| crystal | symmetry | case | measured | theory | remark | highest Γ-point phonon frequency [1/cm] |
|---|---|---|---|---|---|---|
| Fe<sub>3</sub>Co<sub>2</sub>Ni | P4/mmm, no. 123 | - | - | PET-OMat-S (machine-learned potential) | without LO-TO splitting | 260 |
| InAlO<sub>3</sub> | I4/mcm, no. 140 | - | - | MACE-MPA-0 (machine-learned potential) | without LO-TO splitting | 818 |
| WTe2 | - | sheet, +0.8% biaxial strain in its plane | - | CHGNet 0.3.0 (machine-learned potential) | without LO-TO splitting | 177 |
| Sc2YN3 | P-3m1 | - | - | DFT (PBEsol) | without LO-TO splitting | 616 |
| Hf3NbO8 | Pmm2 | - | - | MACE-MPA-0 (machine-learned potential) | without LO-TO splitting | 694 |
| ordered In<sub>0.5</sub>Ga<sub>0.5</sub>Se<sub>0.5</sub>Te<sub>0.5</sub> | R3m, no. 160 | (0001) plane strained biaxially by +1.5% | - | PBE+D3(BJ) | without LO-TO splitting | 245 |
| TaS2 | - | sheet | - | PET-MAD-S 1.6 (machine-learned potential) | without LO-TO splitting | 363 |
| Pb2STe | P3m1 | - | - | DFT (PBE) | without LO-TO splitting | 190 |
| WMoSe4 | - | sheet | - | MACE-MPA-0 (machine-learned potential) | without LO-TO splitting | 316 |
| GaBP<sub>2</sub> | P-4m2, no. 115 | pressure: 1.5 GPa | - | MACE-MPA-0 (machine-learned potential) | without LO-TO splitting | 498 |
| FePtPd<sub>2</sub>Ni<sub>4</sub> | P4mm, no. 99 | - | - | PET-OMat-S (machine-learned potential) | without LO-TO splitting | 256 |
| Mo<sub>6</sub>PtAl | Pm-3, no. 200 | - | - | MACE-MPA-0 (machine-learned potential) | without LO-TO splitting | 299 |
| ordered Mg<sub>0.375</sub>Zn<sub>0.625</sub>S<sub>0.875</sub>Se<sub>0.125</sub> | P3m1, no. 156 | - | - | DFT (PBEsol) | without LO-TO splitting | 415 |
| CdPbO<sub>2</sub> | P4mm, no. 99 | - | - | MACE-MPA-0+D3(BJ) (machine-learned potential) | without LO-TO splitting | 453 |
| Pb<sub>3</sub>CGe<sub>2</sub> | I-4m2, no. 119 | - | - | DFT-LDA | without LO-TO splitting | 403 |
| Mg<sub>3</sub>Sb<sub>2</sub>P<sub>4</sub> | P-43m, no. 215 | +3.6% (001) biaxial strain, out-of-plane dimension fixed | - | DFT (PBEsol) | without LO-TO splitting | 289 |
| silver cobalt oxide | R-3m, no. 166 | strained +3% in shear between [0001] and [11-20] | - | DFT (PBEsol) | without LO-TO splitting | 625 |
| ordered Ba<sub>3</sub>Sn<sub>0.5</sub>Si<sub>0.5</sub>O<sub>5</sub> | I-42m, no. 121 | - | - | MACE-MPA-0 (machine-learned potential) | without LO-TO splitting | 819 |
| indium phosphate | Cmmm, no. 65 | - | - | MACE-MPA-0 (machine-learned potential) | without LO-TO splitting | 795 |
| La<sub>4</sub>O<sub>4</sub>SSe | P2/m, no. 10 | - | - | DFT (PBE) | without LO-TO splitting | 459 |
| ST12 germanium | - | - | Ge (diamond, Fd-3m): highest zone-centre phonon = 300.7 cm⁻¹ (single crystal, 298 K, Raman scattering) | Tersoff (force field) | without LO-TO splitting | 292 |
| Cd<sub>2</sub>AsCl | P3m1, no. 156 | - | - | DFT (PBEsol) | without LO-TO splitting | 221 |
| RbAgI<sub>2</sub> | P-3m1, no. 164 | - | - | DFT (r2SCAN) | without LO-TO splitting | 97 |
| Li<sub>2</sub>TaSbO<sub>6</sub> | R3, no. 146 | - | - | MACE-MPA-0 (machine-learned potential) | without LO-TO splitting | 805 |